DFT results

Q: What does MGGAC give for ZnBi2F8 [C2/m]?
A: The calculated bandgap is 5.3 eV.

Q: What does DFT-HSE06 give for V4ReMo3 [Fmmm] (remark: without LO-TO splitting)?
A: The top zone-centre optical mode is 321 cm^-1.